Au2HfAl in Fm-3m, No. 225, compare: mixture
functional: BEEF-vdW against the same mixture
energy in BEEF-vdW above the mixture of its competing phases: 14 meV per atom

YCu26 in Fm-3m, No. 225
functional: GGA-PBEsol
shear modulus: 50 GPa
Young's modulus: 136 GPa

CeOs2B2 in Fddd, No. 70, compare: elements
functional: GGA-PBEsol
volume in PBEsol: 14.58 Å³ per atom
formation energy in PBEsol: -0.417 eV per atom
largest moment on an atom in PBEsol: 0.00 μB

D022-ScAl3, (112) surface
functional: r2SCAN+rVV10
surface energy: 1.35 J/m2